DFT results

Crystal	Space group	Theory	G_VRH [GPa]	VRH Young's modulus [GPa]	C11 [GPa]	C12 [GPa]	C13 [GPa]	C33 [GPa]
tetragonal Ti3TaCu2	P4/mmm, #123	PET-OMat-S (machine-learned potential)	44.03	118.8	187.2	85.84	120.9	153.8